Calculated properties

* Sb4S5Se [Cm], 2D sheet, 1-layer: revPBE+D3(BJ) (remark: doubtful) conduction band minimum below the vacuum level 4.5 eV
* W3MoTe8 [Pmm2], neutral W monovacancy (site 2 of 3), 24-atom supercell: rev-vdW-DF2 average outward displacement of the defect's nearest neighbors -0.078 Å, maximum displacement of a host atom from its unrelaxed position 0.268 Å
* clinoenstatite-type magnesium metagermanate(001) surface, film 7.6 angstroms in thickness: DFT-PBEsol ionization potential 6.6 eV
* LaPd5 [P6/mmm], neutral Pd monovacancy (6-fold site), 36-atom supercell: rev-vdW-DF2 electronic density of states near the Fermi level (within about 0.4 eV) 0.695 states/eV per atom
* B2 YAu(110) surface [Pm-3m], film 5.1 angstroms in thickness: DFT-PBE avg. NN distance rNN 2.928 Å, vertical distance between the film's topmost and bottommost nuclei 2.527 Å, smallest interatomic separation 2.928 Å
* SnP [P-3m1], Bi substituting for Sn, 1 in 18: DFT-r2SCAN electronic density of states near the Fermi level (within about 0.4 eV) 0.203 states/eV per atom
* MoPt2-type VPt2(001) surface [Immm], film 4.2 angstroms in thickness: WC electronic density of states near the Fermi level (within about 0.2 eV) 1.880 states/eV per atom
* LaIr3 [C2/m], neutral C interstitial, 36-atom cell: DFT-PBEsol maximum displacement of a host atom from its unrelaxed position 0.336 Å
* yttrium monoantimonide (YSb), (001)-oriented slab, thickness ≈ 12 Å, La substituted for the outermost Y: DFT-PBE electronic density of states near the Fermi level (within about 0.2 eV) 0.156 states/eV per atom
* B33 HfNi(010) surface, film 14.6 angstroms in thickness: DFT-PBEsol electronic density of states near the Fermi level (within about 0.2 eV) 0.756 states/eV per atom
* rock-salt HfN [Fm-3m]: PET-OMAD-S (machine-learned potential) bulk modulus B 264 GPa; vs observed: bulk modulus 306 GPa (rock salt, from single-crystal elastic constants)
* BFN (Ba2FeNbO6) [P4/mmm], F dopant on an O site (next to 2 Fe), x_F = 16.7%: DFT-PBEsol (remark: not the ground state) electronic density of states near the Fermi level (within about 0.4 eV) 0.303 states/eV per atom, spin polarisation near the Fermi level -58.19 %, net magnetic moment of the simulation cell (spin only) 3.889 μ_B, maximum site-projected spin moment 3.493 μ_B
* ScN, (001) film, about 11 Å thick, with Al for the outermost Sc: LAK ionization potential 5.5 eV
* orthorhombic SrCuO2: optB86b-vdW (remark: doubtful: it includes the strain energy of another functional's geometry) E_form -1.9 eV atom⁻¹
* Ga8Se5S3 [P3m1], P dopant on a S site (site 3 of 3), site fraction 1/9: r2SCAN+D3(BJ) unit-cell edge length a 3.703 Å, c-axis length 31.41 Å, average nearest-neighbor distance at the 3-coordinate dopant site 2.320 Å, change in cell volume per atom -0.472 %
* TiMoCS(11-20) surface [P-6m2], film 6.4 angstroms in thickness: DFT-PBE surface formation energy 1.6 J/m²
* hafnium monosilicide (HfSi), (001)-oriented slab, around 8 Å in thickness: DFT-PBE computed band gap 0.0 eV
* Li2FeCoP2 [P-4m2], Cu dopant on a Li site, site fraction 1/8: DFT-PBEsol (remark: doubtful: it includes the strain energy of another functional's geometry) energy of substitution 1.1 eV
* HfTaC2 [P4/mmm], neutral C vacancy (next to 4 Hf and 2 Ta), 32-atom cell, from the pure elements: rev-vdW-DF2 (remark: doubtful: it includes the strain energy of another functional's geometry) formation energy 1.6 eV
* GeSi7C8 [P3m1]: DFT-PBE unit-cell edge length a 3.119 Å, c-axis length 20.43 Å
* caesium chloride (CsCl) [Cmmm], neutral Cs monovacancy, (110) biaxial strain ε = -3%, 32-atom cell, Cl-rich limit: DFT-PBE (remark: doubtful: it includes the strain energy of another functional's geometry) formation energy 0.5 eV
* Ti5Al [P-62m]: DFT-PBE (remark: doubtful: the cell and its end members may not have kept one structure) mixing energy relative to Ti and Al in the P63/mmc structure -160.8 meV/atom
* Bi2TeSSe, 2D sheet: r2SCAN+D3(BJ) computed band gap 1.3 eV
* Bi2Sb2SeTe5, Ge dopant on a Sb site in a sheet, site fraction 1/4: DFT (LDA) (remark: doubtful) computed largest spacing between adjacent energy levels near the Fermi level 0.676 eV